Calculated properties

La3Y2Si2O12 (space group C2/m, #12) by HSEsol => volume 13.1 Å³/atom
CaAl2Te4 (space group I422) by r2SCAN => lattice constant a 8.190 Å, lattice constant c 6.702 Å, density 4.465 g/cm³, mean distance to the nearest neighbour 2.749 Å
PdAu2In (space group I-4m2, #119) by HSE06 (remark: without LO-TO splitting) => highest zone-center phonon 152 cm-1
Zr3SSe5 (space group P3m1, #156) by rVV10 => formation energy -1.38 eV/atom
ZrMnZn4 (space group F-43m) by MACE-MPA-0 (machine-learned potential) => volume 15.5 Å³/atom
full-Heusler TaFe2Al (space group Fm-3m, #225), under biaxial strain of +1.6% in the (110) plane by MS2 => energy relative to the unstrained cell 8.442 meV/atom, mean in-plane stress, positive in tension 7.653 GPa
TlLiCa3O4 (space group Cm) by r2SCAN (remark: without LO-TO splitting) => highest zone-center phonon 547 cm-1
In6N3PAs2 (space group P31m, #157), at 4 gigapascals by r2SCAN => volume 20.2 Å³/atom
AgHgPSe4 (space group Pc) by r2SCAN => formation energy -0.19 eV/atom
CaAuZn2Si (space group I4mm, #107) by optB88-vdW => volume 19.1 Å³/atom
ordered Mg0.4Zn0.6S0.4Te0.6 (space group R3m, #160) by PET-MAD-S 1.6 (machine-learned potential) => bulk modulus 49 GPa
ordered Ga0.8Al0.2As0.6Sb0.4 (space group R3m, #160), +2.4% equibiaxial strain in (10-10), other strain components zero by r2SCAN => energy relative to the unstrained cell 13.08 meV/atom, mean in-plane stress, positive in tension 3.284 GPa
SrPdGe3 (space group I4mm, #107) by r2SCAN+rVV10 => computed band gap 0.00 eV [observed: band gap 0 eV (BaNiSn3 type, a metal, no gap)]
Zr2Mo (space group C2/m, #12), at the lattice parameters of Ti2Mo by r2SCAN => density of states within about 0.2 eV of the Fermi level 1.077 states/eV per atom, mean Fermi velocity 4.616 10⁵ m/s, Drude plasma energy (mean over directions) 7.180 eV, resistivity times mean free path, ρλ (mean over directions) 5.666 10⁻¹⁶ Ω m²
Hf3TaP4 (space group P3m1) by SevenNet-l3i5 (machine-learned potential) => elastic constant C44 101.4 GPa, Poisson's ratio (Hill average) 0.314, longitudinal speed of sound in a polycrystal 4.877 km/s, transverse speed of sound in a polycrystal 2.541 km/s, elastic Debye temperature 325.9 K
NbW2AlN4 (space group P3m1, #156) by PBEsol (remark: without LO-TO splitting) => highest zone-center phonon 753 cm-1
InAl5P4As2 (space group P3m1, #156) by rMS-RPBEl => formation energy -0.53 eV/atom
MgPt3O8 (space group R-3m, #166) by r2SCAN+D3(BJ) => lattice constant a 6.173 Å, lattice constant c 12.74 Å, density 8.736 g/cm³, mean distance to the nearest neighbour 1.994 Å
LaAgPt2Zn2 (space group Cccm) by HSE06 => computed band gap 0.00 eV
Ba2ScBiO6 (space group R-3) by PBEsol => electron effective mass 0.54 m_e
La2AlSi2 (space group Immm, #71) by PET-MAD-S 1.6 (machine-learned potential) => bulk modulus 64 GPa
CaCdAsH (space group P6_3mc, #186), +0.5% strain applied along the [11-20] axis by GAM (remark: doubtful) => mean electronic relative permittivity 9.261, long-wavelength refractive index (mean over directions) 3.043
Pb2MgS3 (space group P-3m1) by PBEsol => volume 22.9 Å³/atom
In2Ga3As2Sb3 (space group R3m), -0.5% biaxial strain in the (10-10) plane by r2SCAN => lowest optical phonon at the zone centre (negative if imaginary) 30.29 cm⁻¹